According to r²SCAN on HSE06 geometries, the Al-B pair (AlB–BN) in h-boron nitride (at the measured lattice, charge -1, spin 1/2, about Cs symmetry, nucleus: B with 2 N at 1.46 Å and 1 B at 1.62 Å, 1.62 Å from the atom with the most spin, mean of 2 alike) (remark: in a test radical the isotropic part was over 25% off the all-electron value) has a ¹¹B isotropic HFCC of -20.6 MHz and an A_dip(¹¹B) (A∥ = A_iso + 2A_dip) of 4.44 MHz.